We ran CCSD(T)//ωB97X-D3(BJ) on the gas-phase bond fission of MoF3(NH2) yielding MoF2(NH2) + F (remark: not checked against measurements) and found that its bond dissociation energy (BDE) at 0 K is 4.52 eV.

We ran ωB97M-V//ωB97X-D3(BJ) on the gas-phase dissociation Mg(NH2)(OiPr) → Mg(NH2) + OiPr (remark: not checked against measurements) and found that its bond dissociation energy (BDE) at 0 K is 4.20 eV.

We ran B2GP-PLYP-D3(BJ)//ωB97X-D3(BJ) on the gas-phase bond fission of GaHF yielding GaF + H (remark: not checked against measurements) and found that its bond dissociation energy (BDE) at 0 K is 0.79 eV.

We ran B2GP-PLYP-D3(BJ)//ωB97X-D3(BJ) on the gas-phase dissociation YCl2(OEt) → YCl(OEt) + Cl (remark: not checked against measurements) and found that its bond dissociation energy (BDE) at 0 K is 5.24 eV.

We ran PBE0-D3(BJ)//ωB97X-D3(BJ) on the gas-phase bond fission of SiH2(OSiH3) yielding SiH(OSiH3) + H (remark: not checked against measurements) and found that its bond dissociation energy (BDE) at 0 K is 2.51 eV.

When the gas-phase dissociation SnMe(vinyl) → SnMe + C2H3 is calculated with B2GP-PLYP-D3(BJ)//ωB97X-D3(BJ) (remark: not checked against measurements), the bond dissociation energy (BDE) at 0 K is 2.82 eV.

We ran PBE0-D3(BJ)//ωB97X-D3(BJ) on the gas-phase dissociation Rh(allyl)(CO)2 → Rh(allyl)(CO) + CO (remark: not checked against measurements) and found that its bond dissociation energy (BDE) at 0 K is 2.02 eV.

We ran CCSD(T)//ωB97X-D3(BJ) on the gas-phase bond fission of MoO2ClBr yielding MoO2Cl + Br (remark: not checked against measurements; some of this molecule's thresholds have a large triples correction) and found that its bond dissociation energy (BDE) at 0 K is 3.57 eV.

When the gas-phase dissociation Zr(NH2)(NMe2)2 → Zr(NMe2)2 + NH2 is calculated with r2SCAN-D4//ωB97X-D3(BJ) (remark: not checked against measurements; a ground state's spin is unsure), the bond dissociation energy (BDE) at 0 K is 4.31 eV.

We ran ωB97M-V//ωB97X-D3(BJ) on the gas-phase dissociation TaCl2Br3 → TaCl2Br2 + Br (remark: not checked against measurements) and found that its bond dissociation energy (BDE) at 0 K is 2.68 eV.

We ran r2SCAN-D4//ωB97X-D3(BJ) on the gas-phase dissociation AlCl(NMe2) → AlCl + NMe2 (remark: not checked against measurements) and found that its bond dissociation energy (BDE) at 0 K is 2.02 eV.

When the gas-phase dissociation Al(vinyl)2 → Al(vinyl) + C2H3 is calculated with B2GP-PLYP-D3(BJ)//ωB97X-D3(BJ) (remark: not checked against measurements), the bond dissociation energy (BDE) at 0 K is 2.29 eV.